DFT results

ordered CdTe0.5S0.5 [P-4m2, #115], evaluated at temperature T = 300 K by r2SCAN+rVV10 => phononic part of the thermal conductivity for heat flow along the crystallographic a axis 4.1 W m⁻¹ K⁻¹, κ_lat (b axis) 4.1 W m⁻¹ K⁻¹, phonon thermal conductivity parallel to c 3.3 W m⁻¹ K⁻¹
RbEu(SO4)2 [C2/c, #15], evaluated at temperature T = 600 K by DFT-r2SCAN => phononic part of the thermal conductivity for heat flow along the crystallographic a axis 0.46 W m⁻¹ K⁻¹, κ_lat (b axis) 0.97 W m⁻¹ K⁻¹, phonon thermal conductivity parallel to c 0.91 W m⁻¹ K⁻¹
MgPdPt2O6 [Cmmm, #65], evaluated at temperature T = 600 K by DFT-r2SCAN => κph 13 W m⁻¹ K⁻¹, lattice thermal conductivity without isotope scattering 13 W m⁻¹ K⁻¹, κL at 100 nm grain size 8.0 W m⁻¹ K⁻¹, thermal diffusivity due to phonons 3.8 mm²/s, volumetric heat capacity at constant volume 3.39 MJ/(m³ K), specific-heat-weighted anharmonic phonon linewidth in percent of frequency 2.5
Sr3P14 [P21/c, #14], evaluated at temperature T = 300 K by DFT-r2SCAN => phononic part of the thermal conductivity for heat flow along the crystallographic a axis 0.70 W m⁻¹ K⁻¹, κ_lat (b axis) 0.43 W m⁻¹ K⁻¹, phonon thermal conductivity parallel to c 0.55 W m⁻¹ K⁻¹